{"compound": "SrMgPd₅P₂", "space_group": "P4/mmm", "system": "arsenic-for-phosphorus substitution (As_P), 1 in 8", "method": "PET-OMat-S (machine-learned potential)", "substitution energy E_sub [eV]": 0.37}
{"compound": "NbAsSe", "space_group": "Immm", "method": "GGA-PBEsol", "V/N [Å3/atom]": 18.4}
{"compound": "nickel orthovanadate (Ni₃V₂O₈)", "space_group": "Cmce", "system": "zinc-for-vanadium substitution (Zn_V), 1 in 4", "method": "r²SCAN", "calculated ε(lowest unoccupied) − ε(highest occupied) [eV]": 0.088}
{"compound": "YZrIr", "space_group": "P31m", "system": "neutral nitrogen interstitial (Nᵢ), 27-atom cell, from the pure elements", "method": "DFT-LDA", "remark": "doubtful: it includes the strain energy of another functional's geometry", "defect formation enthalpy ΔHf [eV]": -3.48}
{"compound": "Ag₂HgGeSTe₃", "space_group": "Cm", "system": "bromine-for-sulfur substitution (Br_S), 1 in 4", "method": "r2SCAN+SOC", "remark": "doubtful: it includes the strain energy of another functional's geometry", "substitution energy E_sub [eV]": 0.20}
{"compound": "Zr₂Nb₂CN₃(112̄0) surface", "space_group": "R3m", "system": "4.8 Å film", "method": "SevenNet-0 (machine-learned potential)", "specific surface energy [J/m2]": 2.06}
{"compound": "HfNiGe₂", "space_group": "Pmn2₁", "method": "PET-OMAD-S (machine-learned potential)", "V/N [Å3/atom]": 15.6}
{"compound": "Pt₅NiAl₉", "space_group": "P3m1", "system": "neutral nickel antisite on the aluminum site (Ni_Al) (site 3 of 9), 45-atom cell, from the pure elements", "method": "PET-OMat-S (machine-learned potential)", "defect formation enthalpy ΔHf [eV]": 1.71}
{"compound": "Heusler YAu₂In(110) surface", "space_group": "Fm3̄m", "system": "7.3 Å film", "method": "r²SCAN", "mean nearest-neighbor separation [Å]": 2.972, "z_max − z_min of the slab's atomic positions [Å]": 5.114, "minimum distance between any two atoms [Å]": 2.953}
{"compound": "Ta3Ni", "space_group": "Pm-3n", "system": "Hf substituting for Ta, 1 in 24", "method": "r2SCAN+SOC", "substitution energy E_sub [eV]": -0.03}
{"compound": "CuCNS", "space_group": "P63mc", "system": "Hf substituting for Cu, 1 in 8", "method": "GGA-PBEsol", "substitution energy E_sub [eV]": 2.03}
{"compound": "Y₅Au₂Sb", "space_group": "I4/mcm", "system": "neutral yttrium interstitial (Yᵢ), 32-atom cell, from the pure elements", "method": "DFT-LDA", "remark": "doubtful: it includes the strain energy of another functional's geometry", "defect formation enthalpy ΔHf [eV]": 2.02}
{"compound": "In₃BiSe", "space_group": "P2₁/m", "method": "PET-MAD-S 1.6 (machine-learned potential)", "frequency of the lowest Γ-point optical mode (negative values denote imaginary frequencies) [cm-1]": 18.51}
{"compound": "Mg₂Hf₂Pt₃", "space_group": "R3̄m", "system": "tantalum-for-hafnium substitution (Ta_Hf), 1 in 8", "method": "r2SCAN+D3(BJ)-ATM", "near-Fermi-level density of states (DOS, window half-width ≈ 0.4 eV) [states/eV per atom]": 0.441}
{"compound": "barium zirconate (BaZrO₃)", "space_group": "I4/mcm", "system": "bromine-for-oxygen substitution (Br_O) (6-fold site), 1 in 24", "method": "GGA-PBEsol", "substitution energy E_sub [eV]": 5.46}
{"compound": "TiCo₂Al₃(110) surface", "space_group": "P4/mmm", "system": "4.0 Å film", "method": "PBEsol+DMFT", "highest long-lived on-site d-electron moment in the paramagnetic (PM) phase [Bohr magnetons]": 0.581, "max. instantaneous d moment [Bohr magnetons]": 1.730, "quasiparticle mass renormalisation": 1.881}
{"compound": "Ti₂As", "system": "(001)-oriented slab, about 14 Å thick", "method": "GGA-PBEsol", "E_vac − EF [eV]": 3.25}
{"compound": "NaSbSe₂", "space_group": "C2/m", "method": "optB88-vdW", "remark": "doubtful", "mh* (harmonic average over directions) [m_e]": 0.953}
{"compound": "Rh3Al2Pt22", "space_group": "Fmm2", "system": "middle pair", "method": "r²SCAN", "minimum distance between the two aluminum atoms [Å]": 3.893}
{"compound": "CuS2", "space_group": "Pa-3", "system": "neutral Cu-on-S antisite, 24-atom cell", "method": "r²SCAN", "max. displacement of host atoms [Å]": 0.154}
{"compound": "Rb2WBr6", "space_group": "Fm-3m", "system": "(111) surface, 11.9 Å film", "method": "r²SCAN", "specific surface energy [J/m2]": 0.09}
{"compound": "strontium thioaluminate (SrAl₂S₄)", "space_group": "Cccm", "system": "tin-for-aluminum substitution (Sn_Al), 1 in 12", "method": "r²SCAN", "total spin magnetic moment of the cell [Bohr magnetons]": 1, "maximum spin magnetic moment on a single atom [Bohr magnetons]": 0.198}
{"compound": "ScAgTe₂(100) surface", "space_group": "P4̄2₁m", "system": "13.4 Å film", "method": "r²SCAN", "electron affinity [eV]": 4.77}
{"compound": "SrAl₂As₂", "space_group": "P6₃/mmc", "system": "neutral vacancy on the arsenic sublattice (V_As), 40-atom cell", "method": "GGA-PBEsol", "average nearest-neighbor outward relaxation at the defect site [Å]": -0.170, "max. displacement of host atoms [Å]": 0.171}